DFT results

## 4H-carborundum, nearest-neighbor C_{i}–S_{C} pair, 4H polytype, charge +1, C1 symmetry, atom: the defect's C, with 1 C and 3 Si as neighbours
r²SCAN results
Einstein wavenumber ν̃_E in the stiffest direction with the remaining atoms held fixed: 1170 cm⁻¹
middle principal Einstein frequency of the atom with the rest of the lattice held fixed: 746 cm⁻¹
lowest principal Einstein frequency of the atom with the rest of the lattice held fixed: 354 cm⁻¹

## diamond-cubic Ge [Fd-3m], C on Ge's site next to N on Ge's site, at the measured lattice, charge -3, C1 symmetry, atom: the defect's C, with 1 N and 2 Ge as neighbours
r²SCAN results
Einstein wavenumber ν̃_E in the stiffest direction with the remaining atoms held fixed: 1212 cm⁻¹
middle principal Einstein frequency of the atom with the rest of the lattice held fixed: 561 cm⁻¹
lowest principal Einstein frequency of the atom with the rest of the lattice held fixed: 389 cm⁻¹

## alpha-aluminium oxide, Li_{Al} defect, charge -2, C3 symmetry, atom: the defect's Li, with 6 O as neighbours
r²SCAN results
Einstein wavenumber ν̃_E in the stiffest direction with the remaining atoms held fixed: 509 cm⁻¹
middle principal Einstein frequency of the atom with the rest of the lattice held fixed: 508 cm⁻¹
lowest principal Einstein frequency of the atom with the rest of the lattice held fixed: 402 cm⁻¹

## ZB gallium(III) arsenide, nearest-neighbor C_{As}–As_{Ga} pair, charge 0, C3v symmetry, atom: the defect's C, with 1 As and 3 Ga as neighbours
r²SCAN results
Einstein wavenumber ν̃_E in the stiffest direction with the remaining atoms held fixed: 509 cm⁻¹
middle principal Einstein frequency of the atom with the rest of the lattice held fixed: 508 cm⁻¹
lowest principal Einstein frequency of the atom with the rest of the lattice held fixed: 427 cm⁻¹

## h-boron nitride [P6_3/mmc], nearest-neighbor N_{B}–Be_{B} pair, at the measured lattice, charge +1, Cs symmetry, atom: the defect's Be, with 3 N as neighbours
r²SCAN results
Einstein wavenumber ν̃_E in the stiffest direction with the remaining atoms held fixed: 1118 cm⁻¹
middle principal Einstein frequency of the atom with the rest of the lattice held fixed: 943 cm⁻¹
lowest principal Einstein frequency of the atom with the rest of the lattice held fixed: 349 cm⁻¹

## α-quartz silicon dioxide [P3_221], Na_{i} defect, charge +1, C1 but nearly C2 symmetry, atom: the defect's Na, with 6 O as neighbours
RPBE at r2SCAN's lattice results
Einstein wavenumber ν̃_E in the stiffest direction with the remaining atoms held fixed: 395 cm⁻¹

## bixbyite yttrium(III) oxide, nearest-neighbor H_{i}–V_{O} pair, charge +1, C1 symmetry, atom: the defect's H, with 4 Y and 4 O as neighbours
r²SCAN results
remark: the H fills the vacancy
Einstein wavenumber ν̃_E in the stiffest direction with the remaining atoms held fixed: 1085 cm⁻¹
middle principal Einstein frequency of the atom with the rest of the lattice held fixed: 854 cm⁻¹
lowest principal Einstein frequency of the atom with the rest of the lattice held fixed: 838 cm⁻¹

## carbon (C) [Fd-3m], nearest-neighbor Si_{C}–N_{C} pair, charge 0, Cs symmetry, atom: the defect's N, with 2 C and 1 Si as neighbours
PBEsol at r2SCAN's lattice results
Einstein wavenumber ν̃_E in the stiffest direction with the remaining atoms held fixed: 1047 cm⁻¹

## β-gallia [C2/m], nearest-neighbor N_{O}–Ge_{Ga} pair, charge 0, at a 4-fold site of Ga and a 4-fold site of O, Cs symmetry, atom: the defect's N, with 1 Ge and 3 Ga as neighbours
r²SCAN results
Einstein wavenumber ν̃_E in the stiffest direction with the remaining atoms held fixed: 818 cm⁻¹
middle principal Einstein frequency of the atom with the rest of the lattice held fixed: 579 cm⁻¹
lowest principal Einstein frequency of the atom with the rest of the lattice held fixed: 533 cm⁻¹

## c-elemental silicon, nearest-neighbor Li_{i}–Ge_{Si} pair, charge +1, C3v symmetry, atom: the defect's Li, with 1 Ge and 9 Si as neighbours
PBEsol at r2SCAN's lattice results
Einstein frequency along the stiffest axis (all other atoms fixed, 64-site supercell, single k-point): 395 cm⁻¹

## monoclinic zirconium oxide [P2_1/c], nearest-neighbor Ge_{Zr}–C_{O} pair, charge +2, at a 3-fold site of O, C1 symmetry, atom: the defect's C, with 2 O and 1 Ge as neighbours
r²SCAN results
Einstein wavenumber ν̃_E in the stiffest direction with the remaining atoms held fixed: 1201 cm⁻¹
middle principal Einstein frequency of the atom with the rest of the lattice held fixed: 1128 cm⁻¹
lowest principal Einstein frequency of the atom with the rest of the lattice held fixed: 519 cm⁻¹

## hafnium dioxide (HfO2) [Pca2_1], nearest-neighbor C_{O}–C_{O} pair, charge -2, at a 3-fold site of O and a 4-fold site of O, C1 symmetry, atom: the other of the defect's two C, with 1 C, 4 Hf and 1 O as neighbours
r²SCAN results
Einstein wavenumber ν̃_E in the stiffest direction with the remaining atoms held fixed: 785 cm⁻¹
middle principal Einstein frequency of the atom with the rest of the lattice held fixed: 776 cm⁻¹
lowest principal Einstein frequency of the atom with the rest of the lattice held fixed: 570 cm⁻¹